Calculated properties

When Nb3NiMo4 [No. 123] is calculated with PET-OMat-S (machine-learned potential), the formation energy is 0.02 eV/atom.
When Y2S [No. 186] is calculated with rMS-RPBEl, the formation energy is -1.31 eV/atom.
We ran PBEsol on Cs2SiCl5Br [No. 107] and found that its formation energy is -1.61 eV/atom.
When CsMg4As3 [P4/mmm] is calculated with MS0, the formation energy is -0.73 eV/atom.
We ran MACE-MPA-0 (machine-learned potential) on Ga2Al3O8 [C2/m] and found that its formation energy is -2.54 eV/atom.
When La2NiGe3 [No. 25] is calculated with LDA, the formation energy is -0.81 eV/atom.
When KInO2 [R3m] is calculated with WC (remark: doubtful: it includes the strain energy of another functional's geometry), the formation energy is -1.61 eV/atom.
We ran WC on NiPtAu8 [No. 83] (remark: doubtful: it includes the strain energy of another functional's geometry) and found that its formation energy is 0.05 eV/atom.
We ran PBEsol on Ge4SnSSe4 [No. 160] and found that its formation energy is -0.29 eV/atom.
We ran WC on Ti2Nb2Ru [No. 166] and found that its formation energy is -0.21 eV/atom.
We ran LDA on Ge2Se3 [No. 148] (remark: doubtful: it includes the strain energy of another functional's geometry) and found that its formation energy is -0.08 eV/atom.
When Pb3Sn2S2Se3 [R3m] is calculated with HSE06, the formation energy is -0.50 eV/atom.
We ran r2SCAN on LaRu2Si2B [No. 123] and found that its formation energy is -0.70 eV/atom.
We ran PET-OMat-S (machine-learned potential) on BaCd2Sb [No. 99] and found that its formation energy is -0.36 eV/atom.
When Ca3Si5 [P-62m] is calculated with mBEEF, the formation energy is -0.34 eV/atom.
When MgScIrRh [No. 216] is calculated with PET-OMAD-S (machine-learned potential), the formation energy is -0.71 eV/atom.
We ran MACE-MPA-0 (machine-learned potential) on AuInAg [No. 166] and found that its formation energy is -0.08 eV/atom.
We ran r2SCAN on In3GaAsBi3 [R3m] and found that its formation energy is -0.11 eV/atom.
When Sc2YAl2N5 [No. 160] is calculated with r2SCAN, the formation energy is -1.68 eV/atom.
We ran LDA on SrAl4S7 [No. 15] (remark: doubtful: it includes the strain energy of another functional's geometry) and found that its formation energy is -1.36 eV/atom.
We ran optB88-vdW on SrGaAlTe4 [No. 125] and found that its formation energy is -0.88 eV/atom.
When VTaCSe2 [P3m1] is calculated with OFR2 (remark: doubtful: it includes the strain energy of another functional's geometry), the formation energy is -0.81 eV/atom.
When SrAgTeCl [No. 129] is calculated with MS2 (remark: doubtful: it includes the strain energy of another functional's geometry), the formation energy is -1.46 eV/atom.
When Bi2Sb2SeSTe4 [No. 10] is calculated with rev-vdW-DF2 (remark: doubtful: it includes the strain energy of another functional's geometry), the formation energy is -0.25 eV/atom.